First-principles data

| Crystal | Space group | Case | Theory | Result |
|---|---|---|---|---|
| MgSc2Pd3 | P4/mmm | (101) surface, 9.3 Å film | MVS | near-Fermi-level density of states (DOS, window half-width ≈ 0.2 eV) 0.510 states/eV per atom |
| RhCo2(100) surface | P4/nmm | 10.3 Å thin film | optPBE-vdW | near-Fermi-level density of states (DOS, window half-width ≈ 0.2 eV) 1.389 states/eV per atom; spin polarization around the Fermi energy -31.37 %; maximum local spin moment 1.827 μB |
| Au3In4Sn2(100) surface | I-4m2 | 9.3 Å thin film | PBEsol+D3(BJ) | near-Fermi-level density of states (DOS, window half-width ≈ 0.2 eV) 0.425 states/eV per atom |
| CaYAuAg | F-43m | (110) surface, 10.1 Å film | r2SCAN meta-GGA | near-Fermi-level density of states (DOS, window half-width ≈ 0.2 eV) 0.741 states/eV per atom |
| Ag5Al3 | - | (100)-oriented film, approximately 9 Å in thickness, {103}-oriented in the parent tetragonal frame, copper in place of the outermost silver | DFT-LDA | near-Fermi-level density of states (DOS, window half-width ≈ 0.2 eV) 0.322 states/eV per atom |
| La2Rh3Zn | P63/mmc | (10-10) surface, 9.6 Å film | r2SCAN+SOC | near-Fermi-level density of states (DOS, window half-width ≈ 0.2 eV) 0.661 states/eV per atom |
| Sr2Sb2Te | - | (101)-oriented film, ≈12-Å-thick layer with the outermost Sb substituted by Nb, indices in the ordered crystal's lattice basis | vdW-DF3-opt1 | near-Fermi-level density of states (DOS, window half-width ≈ 0.2 eV) 1.221 states/eV per atom |
| V3SiC(110) surface | Cmcm | 8.6 Å thin film | r2SCAN meta-GGA | near-Fermi-level density of states (DOS, window half-width ≈ 0.2 eV) 0.693 states/eV per atom |
| Zr2Ni3Sn2 | R3m | - | HISS | near-Fermi-level density of states (DOS, window half-width ≈ 0.2 eV) 0.235 states/eV per atom |
| AsP | R-3m | freestanding sheet, 3-layer stack | PBEsol+D3 | near-Fermi-level density of states (DOS, window half-width ≈ 0.2 eV) 0.127 states/eV per atom |
| W2Co3Pt4(100) surface | C2/m | 12.1 Å thin film | vdW-DF2 | near-Fermi-level density of states (DOS, window half-width ≈ 0.2 eV) 0.932 states/eV per atom; spin polarization around the Fermi energy -19.88 %; maximum local spin moment 1.508 μB |
| MnPd3Al4(110) surface | P4/mmm | 10.5 Å thin film | DFT (PBEsol) | near-Fermi-level density of states (DOS, window half-width ≈ 0.2 eV) 0.471 states/eV per atom; spin polarization around the Fermi energy -22.96 %; maximum local spin moment 2.951 μB |